At the r2SCAN+D3(BJ) level, TiBrCl3 [P1, no. 1] (remark: doubtful) shows an electron effective mass m* of 5.00 m0.
At the SCAN level, the (100) surface of InGa2Al2P5 [Imm2] (7.8 Å film) (remark: doubtful: it includes the strain energy of another functional's geometry) shows a γ_surf of 0.91 J m⁻².
According to r²SCAN, the Br_S defect (site 2 of 2) in potassium sulfide (KS) [P-62m, no. 189] (5.56% Br substitution) (remark: doubtful: the run may have ended in a false, metastable or unconverged electronic or spin state) has a M_tot per cell of 0.001 μB and a maximum site-projected spin moment of 0.000 μB.
At the PBE level, the (010) surface of AlGa5P6 [Cm] (17.5 Å film) shows a mean distance to the closest neighbouring atom of 2.369 Å, a vertical distance between the film's topmost and bottommost nuclei of 15.98 Å and a closest atom–atom distance of 2.340 Å.